Simulation summary

We ran r2SCAN meta-GGA on TlY$_3$N$_2$ in No. 194 and found that its shear modulus is 69 GPa and its Young's modulus is 170 GPa.

When Ta$_3$Al$_2$N in No. 213 is calculated with r2SCAN+rVV10, the shear modulus is 135 GPa and the Young's modulus is 340 GPa.

When SrPtSi in No. 198 is calculated with r2SCAN meta-GGA, the shear modulus is 30 GPa and the Young's modulus is 81 GPa.

When Cu$_8$Ge$_3$ in No. 12 is calculated with DFT (PBEsol), the shear modulus is 43 GPa and the Young's modulus is 118 GPa.

When Cu5S4 in I-42m is calculated with r2SCAN meta-GGA, the shear modulus is 29 GPa and the Young's modulus is 80 GPa.

When Fe$_7$Co$_{24}$Pd in No. 221 is calculated with r2SCAN meta-GGA, the shear modulus is 64 GPa and the Young's modulus is 172 GPa.

We ran r2SCAN meta-GGA on LaMg5Pd2 in Immm and found that its shear modulus is 21 GPa and its Young's modulus is 56 GPa.

We ran r2SCAN meta-GGA on Sc$_3$V$_2$Si$_3$ in No. 193 and found that its shear modulus is 89 GPa and its Young's modulus is 206 GPa.

We ran r2SCAN+rVV10 on Na2Pb3Br8 in C2/m and found that its shear modulus is 6 GPa and its Young's modulus is 16 GPa.

We ran r2SCAN meta-GGA on AgPSe in Pnma and found that its shear modulus is 14 GPa and its Young's modulus is 37 GPa.

We ran r2SCAN meta-GGA on ScTiO in No. 129 and found that its shear modulus is 76 GPa and its Young's modulus is 194 GPa.

When (NO$_2$)$_8$Au(AsF$_6$)$_7$F$_6$ in No. 2 is calculated with r2SCAN+rVV10, the shear modulus is 12 GPa and the Young's modulus is 31 GPa.